Simulation summary

Sc3Se2P2 (space group C2/m)
functional: SevenNet-l3i5 (machine-learned potential)
formation energy from the elements: -1.43 eV per atom

tetragonal CdZnSi2As4 (space group #82)
functional: PBEsol
Debye temperature from elastic constants: 324.8 K

monoclinic indium selenoiodide (space group #12)
functional: r2SCAN+D3(BJ)
unit cell dimension a: 15.71 Å
lattice parameter b: 4.182 Å
lattice parameter c: 7.346 Å
density: 5.114 g cm⁻³
average distance from each atom to its closest neighbor: 2.653 Å
average distance between In and its 4 nearest neighbours: 2.662 Å
experimental value: InSeI (tetragonal, I41/a): density 4.69 g/cm³ (experimental density, not X-ray)

orthorhombic TiRu2RhAl2 (space group #65), [010] axis strained uniaxially by -1.2%
functional: r²SCAN
cell volume per atom: 13.6 Å3/atom

tetragonal GdAgTe2 (space group #113)
functional: PBEsol
highest Γ-point phonon frequency of the simulation cell: 155.1 cm-1
largest local magnetic moment (spin contribution): 6.890 μ_B

tetragonal BiGaO2S (space group #99)
functional: r2SCAN+D3(BJ)
formation energy from the elements: -1.40 eV per atom

orthorhombic distrontium cuprate (space group #71), ε_biax = -2% in the (010) plane
functional: r²SCAN
lowest zone-center optical phonon frequency (negative if imaginary): 123.8 cm-1

cubic strontium nickelate (space group #221)
functional: PBEsol
cell volume per atom: 10.8 Å3/atom

tetragonal Al4PAs2Sb (space group #82)
functional: r2SCAN+rVV10
calculated band gap Eg: 1.36 eV

tetragonal Y2HfGa5 (space group #107)
functional: PBEsol
single-crystal elastic constant C33: 152.4 GPa
single-crystal elastic constant C44: 29.85 GPa
ν (Hill average): 0.314
vL (polycrystal): 4.249 km/s
polycrystalline transverse sound velocity: 2.211 km/s
Debye temperature from elastic constants: 274.6 K

tetragonal NaRbS (space group #131)
functional: evGW0@r2SCAN
calculated smallest direct gap: 3.764 eV

orthorhombic Li3SbSe2S2 (space group #42)
functional: HSE06
highest Γ-point phonon frequency of the simulation cell: 379.3 cm-1
mixing energy relative to Li3SbS4 and Li3SbSe4 in the I-42m structure: 3.436 meV per atom

chalcopyrite magnesium silicon arsenide (space group #122), +3% (001) biaxial strain, out-of-plane dimension fixed
functional: SevenNet-l3i5+D3(BJ) (machine-learned potential)
remark: without LO-TO splitting
highest Γ-point phonon frequency: 351 cm-1

monoclinic LuTaSe4 (space group #13), [010] axis strained uniaxially by -1%
functional: PBEsol
cell volume per atom: 23.5 Å3/atom

orthorhombic Hg4BeSe2Te3 (space group #44)
functional: HSE06
calculated band gap Eg: 0.19 eV

LaPt3Al2 (space group P6/mmm), +6.75% shear strain between [0001] and [11-20]
functional: HSE12s
electronic DOS in a window of about ±0.2 eV centered on the Fermi energy: 0.307 states/eV per atom
energy relative to the unstrained structure: 19.48 meV per atom
shear stress: 5.015 GPa